1. alpha-cristobalite SiO2 (101) surface carrying 4.9 × 10¹⁴ single silanols/cm², band of the Hf-O stretch of O bonded to Hf and Y (one mode per cell) at the reacting site after the step Y-O-H* + HfCl4 → Y-O-HfCl3* + HCl (earlier: YCp3 binds at O-H and loses Cp as CpH, then H2O replaces the grafted group's Cp with OH, releasing CpH (twice)), slab model with a cell area of 1.6 nm²: r²SCAN+rVV10 (remark: one OH had gained or lost an atom beforehand, which the equation doesn't show; the product may have lower forms) average length of the stretching bonds 1.837 angstrom, Cartesian force constant of the bonded pair projected onto the bond axis 33.4 eV/Å²